Ga7BN8 [No. 8], gallium vacancy (v_Ga) diffusion, ion charge: 3, path: the easiest that leads in all three directions
functional: r²SCAN on a learned potential's paths
migration energy for three-dimensional diffusion: 2.34 eV

strontium tin oxide (SrSnO3) [No. 74], strontium vacancy (v_Sr) diffusion, ion charge: 2, path: the easiest that leads in all three directions
functional: r²SCAN on a learned potential's paths
migration energy for three-dimensional diffusion: 3.72 eV